Calculated properties

## 4H-SiC, point defect Pb_Si, 4H polytype, Si(h) site, q = 0
HSE06 (partly with r2SCAN force constants) + T-matrix results
remark: not checked against measurements; from a small supercell, whose images affect the defect strongly
resonant phonon-scattering frequency: 3.4 THz